AgMgBeAlTe4 (I-4) by r²SCAN+rVV10 => mean atomic volume 28.7 Å^3/atom
PdPtBe4 (Pmn21) by DFT (r2SCAN) => mean atomic volume 10.3 Å^3/atom
Bi2ZnTiO6 (R3) by hybrid DFT (HSE06) => calculated Eg^dir 4.32 eV, calculated Eg^SOC 3.79 eV, ρ_calc 8.06 g/cm³, decomposition energy ΔEd (compound minus competing phases) 44 meV per atom
ganomalite-type Ca2Pb3Si3O11 by DFT (r2SCAN) => modulus of rigidity 32 GPa, modulus of elasticity 79 GPa